Simulation summary

## tetragonal RhPtAl₂ in P4/mmm, No. 123
DFT-HSE06 results
remark: doubtful: it includes the strain energy of another functional's geometry
ΔE_mix vs. Pm3̄m RhAl and Pm3̄m PtAl: -9.363 meV per atom